DFT results

ZrO2(-111) (monoclinic, clean surface), S atom (in C4H9S; bonded to C, and to Zr of the surface; accepting an H bond from O) of reacted BuSH (split into C4H9S (on Zr) and H (on O)), 0.75 nm⁻² coverage
functional: r2SCAN ΔSCF on r2SCAN+rVV10 geometries
remark: not checked against measurements; other products may be lower
core-level S 2p3/2 binding-energy shift (relative to S bonded to H and C in gaseous BuSH): -2.68 eV
initial-state part of the S 2p3/2 shift (relative to S bonded to H and C in gaseous BuSH): -0.45 eV
final-state (screening) part of the S 2p3/2 shift (relative to S bonded to H and C in gaseous BuSH): -2.23 eV

fluorinated monoclinic HfO2(-111), with 18.3 F per nm², S atom (in F3S, which has no bond to the surface; bonded to 3 F) of reacted SF4 (split into F3S (with no bond to the surface) and F (on Hf)), coverage 0.76 per nm²
functional: r2SCAN ΔSCF on r2SCAN+rVV10 geometries
remark: not checked against measurements; the surface is metastable, as it has a lower form; other products may be lower; less sure, as electrons probably drifted into a level that the hole pulls down
S 2p3/2 binding energy shift relative to S bonded to 4 F in gas-phase SF4: 0.68 eV
screening contribution to the S 2p3/2 binding energy shift with respect to S bound to 4 F atoms in gaseous SF4: -1.51 eV

bare Al(111) slab, S atom (in F3S, which has no bond to the surface; bonded to 3 F) of reacted SF6 (split into F3S (with no bond to the surface) and 3 × F (on Al)), 0.91 nm⁻² coverage
functional: PBEsol ΔSCF on r2SCAN+rVV10 geometries
remark: not checked against measurements; other products may be lower; a charge-transfer final state, so the main line may lie higher
S 2p3/2 BE shift from S with 6 bonded F neighbors in SF6 vapor (WF of the adsorbate-free surface added): -9.05 eV

bare Co(0001) slab, S atom (bonded to 3 Co of the surface) of reacted COS (split into CO (on Co) and S (on Co)), 1.19 nm⁻² coverage
functional: PBEsol ΔSCF on r2SCAN+rVV10 geometries
remark: not checked against measurements; other products may be lower
ΔBE(S 2p3/2) vs. S bonded to C in COS(g) (adsorbate-free surface work function Φ added): -4.46 eV